{"formula": "Pd5Ti6Sb", "sg": "Cmmm", "xc": "r²SCAN", "shortest Ti–Pd bond length [Å]": 2.73, "nearest-neighbour spacing d(Pd–Pd) [Å]": 2.81, "shortest Pd–Sb bond length [Å]": 2.86}
{"formula": "In9Mg3Sr", "sg": "C2/m", "xc": "r²SCAN", "shortest Mg–In bond length [Å]": 3.00, "nearest-neighbour spacing d(In–In) [Å]": 3.10, "shortest Sr–In bond length [Å]": 3.64}